TASK gives an O vacancy with added H near the interface of amorphous SiO2 on amorphous InGaZnO4 (5.6 Å into the amorphous SiO2 from interface 1) (remark: one site in one model; the passivant doesn't stay bonded at the defect; an unsure charge correction; its depth differs with its charge; the same calculation in HSE06 missed its lab check) a +3/+1 CTL referenced to the VBM of amorphous InGaZnO4 of 1.14 eV.
TASK predicts that Hf_Ga with added H near the a-Al2O3/a-InGaZnO4 interface (3.8 Å into the a-InGaZnO4 from interface 1) (remark: one site in one model; the glass itself may hold the carrier; includes a wider rearrangement of the stack; the same calculation in HSE06 missed its lab check) has a +2/0 CTL referenced to the VBM of amorphous InGaZnO4 of 2.31 eV.